* Hg7S5Se2 in R3m: PBEsol heat of formation -0.2 eV atom⁻¹
* RbCaSbBr6 in P312: HSE06 heat of formation -1.5 eV atom⁻¹
* Sb3AsS2Se4 in Cm: r2SCAN+SOC (remark: doubtful: it includes the strain energy of another functional's geometry) heat of formation -0.2 eV atom⁻¹
* Mg2Ti2Au2AgZn in P-4m2: PBEsol heat of formation -0.3 eV atom⁻¹